Calculated properties

* La2MnAu3Ge4 (P-4m2), neutral Au-on-Ge antisite (site 2 of 3), 30-atom cell, from the pure elements: hybrid DFT (HSE06) (remark: doubtful: it includes the strain energy of another functional's geometry) E_f 0.1 eV
* Y5Rh2Ag (Fmmm, no. 69), Mg dopant on an Ag site, 1 in every 4 substituted: DFT (r2SCAN) density of electronic states g(E) within roughly 0.4 eV on either side of the Fermi level 0.861 states/eV per atom